Calculations on the reaction O-H* + Mo(MeCp)(CO)2(NO) → O-Mo(CO)2(NO)* + MeCpH (Mo(MeCp)(CO)2(NO) = dicarbonyl(methylcyclopentadienyl)(nitrosyl)molybdenum) at a full inhibitor layer of (dimethylamino)trimethylsilane (bound by SiMe3(NMe2) + H* → SiC3H9* + C2H7N; 2.8 per nm²) on a-SiO2 with a surface OH coverage of 4.1 per nm² (1.45 nm² surface unit cell, gas-phase pressure of 10 Pa) with transition-state theory on r²SCAN+rVV10 (remark: not checked against measurements; a higher saddle may lie on the way; a structure isn't fully relaxed; from a constrained structure, not a true saddle; one patch of a glass that a learned potential made; the slab has a lower form; with estimated vibrations) yield a log10 of the prefactor of the reaction from the adsorbed state in s⁻¹ (250 °C) of 12.8 and a log10 of the rate constant of the reaction from the adsorbed state in s⁻¹ (250 °C) of -21.4.
Calculations on tricarbonyl(trimethylenemethane)ruthenium adsorbed on a full inhibitor layer of (dimethylamino)trimethylsilane (bound by SiMe3(NMe2) → SiC3H9* + C2H6N*; 1.1 per nm²), less one molecule per cell, on (110)-oriented Mo with a (2×1) superstructure of O in threefold hollows (one O per two surface Mo atoms) (1.82 nm² surface unit cell, gas-phase pressure of 10 Pa) with transition-state theory on rev-vdW-DF2//r²SCAN+rVV10 (remark: not checked against measurements; with estimated vibrations) yield a log10 of the equilibrium fractional coverage by the intact molecule, ignoring reactions (250 °C) of -8.2.
With rev-vdW-DF2//r²SCAN+rVV10, we obtain for the reaction Ru(chd)(CO)2* + H2 → RuH(CO)2(chd·H)* (and then RuC8H10O2 leaves to the gas) on β-Si3N4(0001) with 6.0 OH and 6.0 NH per nm², carrying the product of Ru(chd)(CO)3 → Ru(chd)(CO)2* + CO (simulation cell cross-section 1.50 nm²) (remark: not checked against measurements; a higher saddle may lie on the way; a lower path may exist; an unconfirmed saddle; the adsorbed and transition states count from slightly different forms of the surface; the reference surface relaxed to a lower form; the saddle may be that of another motion; the slab has a lower form) an activation barrier (from the adsorbed state) of 0.85 eV and a largest barrier from a minimum on the path itself of 1.00 eV.
Calculations on the reaction [C6H5O3P]H* + Hf(NMe2)4 → [C6H5O3P]Hf(NMe2)3* + HNMe2 (Hf(NMe2)4 = tetrakis(dimethylamido)hafnium) at a full inhibitor layer of phenylphosphonic acid (bound by PhPO3H2 → PC6H6O3* + ½ H2; 2.0 per nm²) on clean tungsten (110) surface (1.48 nm² surface unit cell, gas-phase pressure of 10 Pa) with transition-state theory on rev-vdW-DF2//r²SCAN+rVV10 (remark: not checked against measurements; an upper limit; other bonds change too; with estimated vibrations) yield a log10 of the net rate per site in s⁻¹, ignoring competing reactions (150 °C) of 4.1, a log10 of the net rate per site in s⁻¹, ignoring competing reactions (250 °C) of 4.1 and a log10 of the net rate per site in s⁻¹, ignoring competing reactions (350 °C) of 4.0.